Computed values

DD-PBE0 on HSE06 geometries gives a Pt_Si center in silicon-I (charge -1, spin 1/2, about C1 symmetry, nucleus: Si with 4 Si at 2.35 to 2.36 Å, 5.97 Å from the atom with the most spin, mean of 2 alike) (remark: not the lowest state that a search found; the ground state is unsure) a Voronoi atomic spin population ρ of 0.032 electrons.

HSE06 hybrid DFT gives a nearest-neighbor O_C–V_C pair in 4H-silicon carbide (4H polytype, charge +1, spin 1/2, on the hexagonal site of C and the quasi-cubic site of C, about Cs symmetry, nucleus: Si with 2 C at 2.02 to 2.03 Å and 3 Si at 2.35 to 2.63 Å, 2.62 Å from the atom with the most spin) a Voronoi atomic spin population ρ of 0.102 electrons, a net s-electron spin within the atom's projector augmented-wave sphere of -0.010 electrons and a Nd↑ − Nd↓ in the atom's PAW sphere of 0.030 electrons.

DD-PBE0 on HSE06 geometries gives Ta on Hf's site in monoclinic HfO2 (space group P21/c) (charge -1, spin 1, about C1 symmetry, nucleus: Hf with 7 O at 2.06 to 2.24 Å, 4.04 Å from the atom with the most spin) a Voronoi atomic spin population ρ of 0.008 electrons.